* Li3Tl (space group Fm-3m), neutral Li vacancy (next to 4 Li and 4 Tl), 32-atom cell: r2SCAN density of states within about 0.4 eV of the Fermi level 0.371 states/eV per atom
* Al1 Sb4 Sn1 Zr10 (space group C2, monoclinic), neutral Sb self-interstitial, 32-atom supercell: HSE12s density of states within about 0.4 eV of the Fermi level 0.533 states/eV per atom
* Cr1 Ir1 O8 Sc2 (space group Cmmm, orthorhombic), neutral Sc vacancy, 24-atom supercell: r2SCAN (remark: doubtful) density of states within about 0.4 eV of the Fermi level 0.325 states/eV per atom, spin polarisation near the Fermi level -22.70 %, net spin moment of the cell 1.012 μB
* B6 Ta4 V1 (space group P2/m, monoclinic): PBEsol density of states within about 0.4 eV of the Fermi level 0.300 states/eV per atom
* rock-salt yttrium monoselenide (space group Fm-3m, cubic), As at the Se position, 1/27 substitution: HSE06 density of states within about 0.4 eV of the Fermi level 0.383 states/eV per atom
* cubic palladium diselenide: r²SCAN+SOC density of states within about 0.4 eV of the Fermi level 0.558 states/eV per atom
* Al1 Ir2 Ti1 Y1 (space group I-4m2, tetragonal), neutral Ir vacancy, 25-atom supercell: optB88-vdW density of states within about 0.4 eV of the Fermi level 0.791 states/eV per atom
* ordered Ta0.625Nb0.375C (space group P4/mmm, tetragonal), neutral Ta vacancy (site 2 of 2), 32-atom supercell: HISS density of states within about 0.4 eV of the Fermi level 0.247 states/eV per atom
* Co7 Ni5 (space group Pmm2, orthorhombic), neutral Co vacancy (site 2 of 5), 36-atom supercell: PBEsol density of states within about 0.4 eV of the Fermi level 1.178 states/eV per atom, spin polarisation near the Fermi level -63.52 %, net spin moment of the cell 42.81 μB, largest spin moment on one atom 1.740 μB
* C1 Fe1 Y2 Zn1 (space group P4/mmm, tetragonal), Ni at the Fe position, 1/6 substitution: HSE06 density of states within about 0.4 eV of the Fermi level 0.329 states/eV per atom
* ordered Sn0.6Ge0.1Si0.3 (space group R3m, rhombohedral), neutral Sn vacancy (site 1 of 6), 30-atom supercell: PBEsol (remark: doubtful: it relaxed to a cell whose proportions differ from the given one's by over 8%) density of states within about 0.4 eV of the Fermi level 0.268 states/eV per atom
* Hf1 Ni4 Pt1 (space group F-43m, cubic): r2SCAN density of states within about 0.4 eV of the Fermi level 1.031 states/eV per atom
* Mn1 Sn2 Zr6 (space group P-62m, hexagonal): HSE06 density of states within about 0.4 eV of the Fermi level 0.756 states/eV per atom
* Mo3 Ta5 (space group P4/mmm, tetragonal), neutral Ta vacancy (site 3 of 3), 32-atom supercell: PBEsol density of states within about 0.4 eV of the Fermi level 0.940 states/eV per atom
* Mo3 S7 Se1 Ti1 (space group Pm, monoclinic): HSE06+D3(BJ) density of states within about 0.4 eV of the Fermi level 0.182 states/eV per atom
* Pd3Ag13 (space group Amm2): PBEsol density of states within about 0.4 eV of the Fermi level 0.261 states/eV per atom
* ScVO3 (space group R3c): r²SCAN-L density of states within about 0.4 eV of the Fermi level 0.388 states/eV per atom, spin polarisation near the Fermi level 99.94 %, largest spin moment on one atom 1.808 μB
* Bi1 C1 Ca1 La2 (space group P4/mmm, tetragonal), neutral Bi vacancy, 30-atom supercell: PBEsol density of states within about 0.4 eV of the Fermi level 0.685 states/eV per atom
* Hf2 N8 Ti5 Zr1 (space group R3m, rhombohedral), C at the N position (site 2 of 8), 12.5% C doping: PBEsol density of states within about 0.4 eV of the Fermi level 0.358 states/eV per atom
* Ag1 Cu4 Pd1 Sn2 (space group Pm, monoclinic): optPBE-vdW density of states within about 0.4 eV of the Fermi level 0.308 states/eV per atom
* Cu1 Ge4 Ni3 Y2 (space group P-4m2, tetragonal), neutral Ge vacancy (site 1 of 3), 30-atom supercell: r²SCAN+rVV10 density of states within about 0.4 eV of the Fermi level 0.484 states/eV per atom
* L21 TaCo2Al, W at the Al position, 1/8 substitution: LDA (VWN) density of states within about 0.4 eV of the Fermi level 0.802 states/eV per atom, spin polarisation near the Fermi level -9.60 %, net spin moment of the cell 16.07 μB, largest spin moment on one atom 1.057 μB
* Ga1 Sc3 (space group Pm-3m, cubic), Si at the Ga position, 25% Si doping: LAK density of states within about 0.4 eV of the Fermi level 1.326 states/eV per atom
* C1 Ge1 Si1 Sn1 (space group Pmm2, orthorhombic), N at the C position (next to 4 Sn), 1/8 substitution: HSE06 density of states within about 0.4 eV of the Fermi level 0.127 states/eV per atom